Simulation summary

formula, symmetry, system, theory, remark, result
Cr₂CN, "P6̄m2, hexagonal", -, OFR2, -, electronic DOS in a window of about ±0.4 eV centered on the Fermi energy 0.514 states/eV per atom
Fe14AlPb, Cmmm, -, PBEsol, -, electronic DOS in a window of about ±0.4 eV centered on the Fermi energy 0.933 states/eV per atom; spin polarisation near the Fermi level -3.82 %; shear modulus (VRH average) 76.41 GPa; E_Hill 199.8 GPa; largest single-site spin moment (m_max) 2.420 μ_B; Poisson's ratio νH in the Hill approximation 0.307
Al2P4N3As3, Amm2, -, HSE06+D3(BJ), doubtful, electronic DOS in a window of about ±0.4 eV centered on the Fermi energy 0.180 states/eV per atom
La₅As₃, "P6₃/mcm, hexagonal", keeping the La₅Sb₃ lattice, PBEsol, -, electronic DOS in a window of about ±0.4 eV centered on the Fermi energy 1.069 states/eV per atom
IrCu11, P-62m, +3% biaxial strain in the (11-20) plane, r2SCAN, -, electronic DOS in a window of about ±0.4 eV centered on the Fermi energy 0.414 states/eV per atom; ⟨σ∥⟩ (tension positive) 6.501 GPa
MoV₃O₈, "P2/m, monoclinic", -, r2SCAN+rVV10, -, electronic DOS in a window of about ±0.4 eV centered on the Fermi energy 0.390 states/eV per atom; spin polarisation near the Fermi level 85.21 %; largest single-site spin moment (m_max) 1.304 μ_B
Nb₂AlGa, "F222, orthorhombic", -, PBEsol, -, electronic DOS in a window of about ±0.4 eV centered on the Fermi energy 0.356 states/eV per atom; configurational energy (P2/c ordering taken as zero) -10.31 meV/atom
Nb₆Cr₅Ni, "Immm, orthorhombic", "ε_[001] = -2.4%, uniaxial", HSE06, -, "electronic DOS in a window of about ±0.4 eV centered on the Fermi energy 0.632 states/eV per atom; elastic strain energy 3.686 meV/atom; uniaxial stress (+ tensile, − compressive) -3.229 GPa"